Within hybrid DFT (HSE06), trigonal HfSnSe$_{4}$ (space group #164) (at 1.5 GPa) is found to have a calculated smallest direct gap of 1.599 eV. Sr2TiMoS6 (space group I4/m) was studied in DFT (PBE), where its density equals 3.985 g/cm³, its mean distance to the nearest neighbour equals 2.532 Å, its lattice constant a equals 6.542 Å, its lattice constant c equals 9.958 Å and its mean distance from the Mo site to its 6 nearest neighbours equals 2.422 Å. Within HSE06@PBE, monoclinic Ge$_{2}$BiSbTeSe$_{4}$ (space group #8) (-3.6% biaxial strain in the (100) plane) is found to have a calculated smallest direct gap of 0.423 eV. Within DFT (r2SCAN), monoclinic Y$_{3}$Sc$_{2}$In$_{3}$N$_{8}$ (space group #8) (+3% biaxial strain in the (010) plane) (remark: doubtful) is found to have an energy relative to the unstrained cell of 26.44 meV/atom.